DFT results

gaseous FeH⁻, quintet, anion of: iron monohydride by ωB97X-D3(BJ) => ZPVE 0.084 eV, harmonic vibrational frequency 1361 cm⁻¹
gaseous ZnCl2(PH3), name: dichloro(phosphine)zinc by ωB97X-D3(BJ) => ZPVE 0.795 eV, lowest harmonic frequency 38 cm⁻¹, highest harmonic vibrational frequency 2534 cm⁻¹